{"compound": "SnSi3O8", "space_group": "P3", "system": "at 1.5 GPa", "method": "GLLB-SC", "CBM effective mass [mₑ]": 0.87}
{"compound": "BaSrHfPbO6", "space_group": "Pmmm", "system": "on the lattice of BaSrHfTiO6", "method": "DFT-PBE", "remark": "doubtful", "CBM effective mass [mₑ]": 0.35}
{"compound": "Ba3MgNb2O9", "space_group": "P-3m1", "system": "at 2.5 GPa", "method": "DFT (r2SCAN)", "CBM effective mass [mₑ]": 0.78}
{"compound": "LaYGa2O6", "space_group": "P4/mmm, tetragonal", "system": "at a pressure of 12 GPa", "method": "DFT-PBE", "CBM effective mass [mₑ]": 0.54}
{"compound": "KZnLuH6", "space_group": "P3m1", "method": "optB86b-vdW", "CBM effective mass [mₑ]": 0.40}
{"compound": "Rb2SBr3I3", "space_group": "R3m", "system": "+4.5% shear strain between [0001] and [1-100]", "method": "DFT-PBEsol", "remark": "doubtful", "CBM effective mass [mₑ]": 0.25}
{"compound": "YGaAl2O6", "space_group": "R32, rhombohedral", "method": "DFT-PBE", "CBM effective mass [mₑ]": 0.36}
{"compound": "KLiNb2O6", "space_group": "R3", "method": "DFT-PBEsol", "CBM effective mass [mₑ]": 1.02}
{"compound": "ScTlS2", "space_group": "P63/mmc", "method": "DFT-PBEsol", "remark": "doubtful", "CBM effective mass [mₑ]": 0.95}
{"compound": "GaAl2As3", "space_group": "Imm2, orthorhombic", "system": "(001) plane strained biaxially by +2%", "method": "DFT-PBEsol", "CBM effective mass [mₑ]": 0.08}
{"compound": "Cd3ZnTe2Se2", "space_group": "Amm2", "system": "-1.2% uniaxial strain along [001]", "method": "DFT (r2SCAN)", "CBM effective mass [mₑ]": 0.10}
{"compound": "MnAl2Te4", "space_group": "I-42m, tetragonal", "system": "+3.6% shear, axes [001] and [100]", "method": "DFT-PBEsol", "CBM effective mass [mₑ]": 0.71}
{"compound": "W2Mo2S5Se3", "system": "freestanding sheet, uniaxial strain εyy = +1.2%, y in-plane and ⊥ shortest lattice vector", "method": "DFT (r2SCAN)", "CBM effective mass [mₑ]": 0.39}
{"compound": "BaCaTi2O6", "space_group": "P4/mmm, tetragonal", "system": "ε = +2% along [001], all other strain components zero", "method": "DFT-PBE", "CBM effective mass [mₑ]": 0.60}
{"compound": "Li2GaAlO4", "space_group": "C2/m, monoclinic", "method": "DFT (LDA)", "CBM effective mass [mₑ]": 0.48}
{"compound": "ordered Sn0.5Ge0.5Se2", "system": "freestanding sheet, under an in-plane biaxial strain of +1.2%", "method": "SCAN", "remark": "doubtful", "CBM effective mass [mₑ]": 0.37}
{"compound": "ordered ZnS0.75Te0.25", "space_group": "Cm, monoclinic", "method": "revPBE", "CBM effective mass [mₑ]": 0.15}
{"compound": "ordered WS1.25Se0.75", "space_group": "Pm, monoclinic", "system": "(001) plane strained biaxially by +3%", "method": "GFN1-xTB (tight binding)", "remark": "doubtful: it relaxed to a cell whose proportions differ from the given one's by over 8%", "CBM effective mass [mₑ]": 0.58}
{"compound": "TiAlSc2O6", "space_group": "R32, rhombohedral", "method": "DFT-PBE", "CBM effective mass [mₑ]": 1.77}
{"compound": "ordered AlP0.5As0.5", "space_group": "R3m, rhombohedral", "method": "DFT-PBE", "CBM effective mass [mₑ]": 0.33}
{"compound": "MoSeTe", "space_group": "P-6m2", "method": "optB88-vdW", "CBM effective mass [mₑ]": 0.72}
{"compound": "NaAgCl2", "space_group": "P-3m1, trigonal", "system": "(0001) plane strained biaxially by -1.5%", "method": "DFT-PBEsol", "CBM effective mass [mₑ]": 0.39}
{"compound": "La2YAl3O9", "space_group": "P-3m1, trigonal", "system": "under uniaxial strain of +0.8% in the [11-20] direction", "method": "r2SCAN+D3(BJ)-ATM", "CBM effective mass [mₑ]": 0.53}
{"compound": "In2Al2S3Se", "space_group": "Pm", "system": "+0.75% biaxial strain in the (010) plane", "method": "DFT-PBEsol", "remark": "doubtful", "CBM effective mass [mₑ]": 0.35}
{"compound": "Sc3GaO6", "space_group": "R3", "system": "-3% biaxial strain in the (11-20) plane", "method": "revTPSS", "CBM effective mass [mₑ]": 1.82}
{"compound": "ordered WS1.5Te0.5", "space_group": "Pmn21, orthorhombic", "method": "DFT (LDA)", "CBM effective mass [mₑ]": 0.44}
{"compound": "KSrCO3F", "space_group": "P-6m2, hexagonal", "system": "under uniaxial strain of +3% in the [0001] direction", "method": "PBE+D3(BJ)-ATM", "CBM effective mass [mₑ]": 0.61}
{"compound": "WMo2S6", "space_group": "Cm", "system": "+3% biaxial strain in the (001) plane", "method": "vdW-DF2", "remark": "doubtful", "CBM effective mass [mₑ]": 0.59}
{"compound": "cubic caesium cadmium bromide", "method": "DFT (r2SCAN)", "CBM effective mass [mₑ]": 0.19}
{"compound": "NbVO5", "space_group": "Cm, monoclinic", "system": "+3% (001) biaxial strain, out-of-plane dimension fixed", "method": "LAK", "CBM effective mass [mₑ]": 3.20}
{"compound": "AgTlSe", "space_group": "Pnma, orthorhombic", "method": "DFT-PBE", "remark": "doubtful", "CBM effective mass [mₑ]": 0.25}
{"compound": "SrAl2HfO6", "space_group": "R32, rhombohedral", "method": "DFT-PBE", "CBM effective mass [mₑ]": 0.62}